HSE06+SOC gives negative charge carriers (e⁻) in CaBa3Ge2 in Ibam a highest power factor over relaxation time (with a coefficient of at least 100 microvolt per K, 300 K) of 2.6 ×10¹⁰ W/(m K² s), a highest power factor over relaxation time (with a coefficient of at least 100 microvolt per K, 600 K) of 6.8 ×10¹⁰ W/(m K² s) and a highest power factor over relaxation time (with a coefficient of at least 100 microvolt per K, 900 K) of 25 ×10¹⁰ W/(m K² s).

HSE06+SOC gives electrons in Zn2InTaN4 in Pmn21 a highest power factor over relaxation time (300 K) of 3.1 ×10¹⁰ W/(m K² s), a highest power factor over relaxation time (600 K) of 8.7 ×10¹⁰ W/(m K² s) and a highest power factor over relaxation time (900 K) of 16 ×10¹⁰ W/(m K² s).

r2SCAN+SOC gives p-type carriers in AuAsSe in Pca2_1 (remark: The undoped crystal's own electrons and holes change the coefficient by 10 μV/K or more up to 10¹⁹ per cm³ at 600 K and up to 10¹⁹ at 900 K, and the second set's often at heavier doping and lower temperature too. Those values, of which some even have their sign reversed, hang on the gap, and on giving electrons and holes the same relaxation time. r2SCAN usually makes a gap too narrow. HSE06 gives these bands a gap of 0.71 eV) a highest power factor over relaxation time (300 K) of 16 ×10¹⁰ W/(m K² s), a highest power factor over relaxation time (600 K) of 35 ×10¹⁰ W/(m K² s) and a highest power factor over relaxation time (900 K) of 51 ×10¹⁰ W/(m K² s).

r2SCAN+SOC gives negative charge carriers (e⁻) in ilmenite-type VCuO3 in R-3 (remark: The undoped crystal's own electrons and holes change the coefficient by 10 μV/K or more up to 10¹⁹ per cm³ at 600 K and up to 10²⁰ at 900 K, and the second set's often at heavier doping and lower temperature too. Those values hang on the gap, and on giving electrons and holes the same relaxation time. r2SCAN usually makes a gap too narrow. HSE06 gives these bands a gap of 1.43 eV) a highest power factor over relaxation time (300 K) of 27 ×10¹⁰ W/(m K² s), a highest power factor over relaxation time (600 K) of 37 ×10¹⁰ W/(m K² s) and a highest power factor over relaxation time (900 K) of 38 ×10¹⁰ W/(m K² s).

HSE06+SOC predicts that p-type carriers in wurtzite GeSi has a highest power factor over relaxation time (300 K) of 4.0 ×10¹⁰ W/(m K² s), a highest power factor over relaxation time (600 K) of 13 ×10¹⁰ W/(m K² s) and a highest power factor over relaxation time (900 K) of 27 ×10¹⁰ W/(m K² s).

r2SCAN+SOC predicts that p-type carriers in In5AgSe8 in P-42m (remark: The undoped crystal's own electrons and holes change the coefficient by 10 μV/K or more up to 10¹⁸ per cm³ at 600 K and up to 10¹⁹ at 900 K, and the second set's often at heavier doping and lower temperature too. Those values, of which some even have their sign reversed, hang on the gap, and on giving electrons and holes the same relaxation time. r2SCAN usually makes a gap too narrow. HSE06 gives these bands a gap of 1.19 eV) has a highest power factor over relaxation time (300 K) of 24 ×10¹⁰ W/(m K² s), a highest power factor over relaxation time (600 K) of 38 ×10¹⁰ W/(m K² s) and a highest power factor over relaxation time (900 K) of 43 ×10¹⁰ W/(m K² s).

r2SCAN+SOC gives holes in AgAlP2Se6 in C2 a highest power factor over relaxation time (300 K) of 13 ×10¹⁰ W/(m K² s), a highest power factor over relaxation time (600 K) of 21 ×10¹⁰ W/(m K² s) and a highest power factor over relaxation time (900 K) of 27 ×10¹⁰ W/(m K² s).

r2SCAN+SOC gives p-type carriers in ZnBi2O4 in C2/m a highest power factor over relaxation time (with a coefficient of at least 100 microvolt per K, 300 K) of 4.2 ×10¹⁰ W/(m K² s).